DFT results

With r2SCAN with semicore states, we obtain for an O atom (bonded to 2 In and 2 Zn at 1.93 to 2.29 Å) in amorphous InGaZnO_x (In/Ga/Zn molar ratio 4/1/1) (defect-free, quenched sample 1) (remark: such values missed their lab check; a learned potential made the glass) a NQCC C_Q for ¹⁷O of -2.10 MHz. With r2SCAN+rVV10, we obtain for one In adatom on free-standing monolayer 1H-MoS2 with one Mo replaced by Nb (where it lands) an atoms-in-molecules (AIM) charge on In of 0.73 e, a local magnetic moment on the In atom from Hirshfeld partitioning of 0.00 Bohr magnetons, a net magnetic moment (spin) of 0 Bohr magnetons and a closest In–S distance of 2.85 Å.